r2SCAN gives C4Pb3Zr6 (space group P-6m2) an average surface energy of the equilibrium crystal shape of 0.65 J/m², a surface area fraction of the dominant form on the equilibrium crystal shape of 72 %, a flatness of the Wulff polyhedron of 4.66, an elongation ratio of the Wulff shape of 1, a Wulff shape sphericity Ψ of 0.61 and a nanoparticle formation energy (size 5 nm) of -0.651 eV/atom.
r2SCAN predicts that K2BeSiS4 (space group Fddd) has an average surface energy of the equilibrium crystal shape of 0.21 J/m², a surface area fraction of the dominant form on the equilibrium crystal shape of 45 %, a flatness of the Wulff polyhedron of 1.08, an elongation ratio of the Wulff shape of 3.68, a Wulff shape sphericity Ψ of 0.75 and a nanoparticle formation energy (size 5 nm) of -1.229 eV/atom.
r²SCAN+rVV10 predicts that CsHf8GaSi5Te2 (space group Amm2) has an average surface energy of the equilibrium crystal shape of 0.51 J/m², a surface area fraction of the dominant form on the equilibrium crystal shape of 74 %, a flatness of the Wulff polyhedron of 5.91, an elongation ratio of the Wulff shape of 1.02, a Wulff shape sphericity Ψ of 0.57 and a nanoparticle formation energy (size 5 nm) of -0.685 eV/atom.
r2SCAN gives Na3Mg2Zr8Cd3N4 (space group P-6m2) an average surface energy of the equilibrium crystal shape of 0.67 J/m², a surface area fraction of the dominant form on the equilibrium crystal shape of 63 %, a flatness of the Wulff polyhedron of 3.25, an elongation ratio of the Wulff shape of 1, a Wulff shape sphericity Ψ of 0.71 and a nanoparticle formation energy (size 5 nm) of -0.682 eV/atom.